With HSE06 hybrid DFT, we obtain for CoSc2O (space group R-3m) (-1% uniaxial strain along [0001]) a density of states within about 0.2 eV of the Fermi energy of 0.464 states/eV per atom, an average vF of 4.455 10⁵ m/s, an energy difference ΔE with respect to the unstrained lattice of 1.062 meV/atom and a uniaxial stress (tension positive) of -2.175 GPa.
With mTASK, we obtain for CdAt₂ (space group I4̄2d, No. 122) an electron effective mass of 0.46 m₀.
With vdW-DF3-opt1, we obtain for Ti₂Si₂MoC₅ (space group P3m1, No. 156) a density of states within about 0.2 eV of the Fermi energy of 0.391 states/eV per atom.
With MEAM (force field), we obtain for Co₃Fe₇ (space group P3m1, No. 156) a compression modulus of 188 GPa.
Calculations on SiSe₃ (space group P2₁/m, No. 11) with vdW-DF2 yield a density of states within about 0.2 eV of the Fermi energy of 0.260 states/eV per atom.
Calculations on SnSbSe (space group Pnna) with HSE06 hybrid DFT yield a calculated Eg of 1.54 eV.
Calculations on CaCu (space group Pm-3m) with r2SCAN meta-GGA yield a compression modulus of 42 GPa.
Calculations on Ag₂BaGeSe₃S (space group Cm, No. 8) (-0.75% biaxial strain in the (010) plane) with PET-MAD-S 1.6 (machine-learned potential) yield an energy difference ΔE with respect to the unstrained lattice of 0.596 meV/atom and a direction-averaged in-plane stress σip (positive for tension) of -0.503 GPa.
Calculations on BiAg₃Rb₂NaSb (space group R3m, No. 160) with HSE06 hybrid DFT yield a volume of 35.9 Å³/atom.
With r2SCAN meta-GGA, we obtain for PtMo (space group Pmma, No. 51) a volume of 15.1 Å³/atom.
With SOGGA11, we obtain for SnCa₆SiO₂ (space group P4/mmm, No. 123) a volume of 23.4 Å³/atom.
Calculations on Mn4PAs3 (space group Pm) (+3.6% uniaxial strain along [001]) with GGA-PBEsol yield a density of states within about 0.2 eV of the Fermi energy of 0.551 states/eV per atom, a spin polarisation near the Fermi level of -53.39 %, a largest single-site spin moment (m_max) of 1.643 Bohr magnetons, an energy difference ΔE with respect to the unstrained lattice of 10.96 meV/atom and a uniaxial stress (tension positive) of 7.400 GPa.
Calculations on WMoAs2Br2 (space group P3m1) (+1% biaxial strain in the (0001) plane) with rev-vdW-DF2 yield an energy difference ΔE with respect to the unstrained lattice of 2.141 meV/atom and a direction-averaged in-plane stress σip (positive for tension) of 1.765 GPa.
Calculations on Mo3AlC2 (space group P63/mmc) (on the lattice of Mo3GaC2) with GGA-PBEsol yield an elastic stiffness constant C33 of 387.4 GPa, an elastic stiffness constant C44 of 133.4 GPa, a Poisson's ratio (Voigt–Reuss–Hill average) of 0.290, a vL (polycrystal) of 7.162 km s⁻¹, an aggregate shear-wave velocity VS of 3.893 km s⁻¹ and an elastic Debye temperature θD of 562.4 K.
Calculations on AlGaPSb (space group P3m1, No. 156) with PET-MAD-S 1.6 (machine-learned potential) yield a lowest ω_opt(Γ) (< 0 if imaginary) of 61.71 cm-1.
Calculations on post-perovskite MgGeO₃ (space group Cmcm, No. 63) (+2% biaxial strain in the (100) plane, other dimensions held) with rigid-ion Morse (force field) yield an energy difference ΔE with respect to the unstrained lattice of 9.775 meV/atom and a direction-averaged in-plane stress σip (positive for tension) of 7.859 GPa.